First-principles data

Q: What does HSE06 give for monoclinic ordered Ba0.5Sr1.5MgSbAs in Cm?
A: The effective mass of electrons is 0.19 m_0.

Q: What does r2SCAN+D3(BJ) give for monoclinic BiSc3Se6 in Pm?
A: The minimum optical phonon frequency ω_min at the Γ point (imaginary modes negative) is 52.88 cm⁻¹.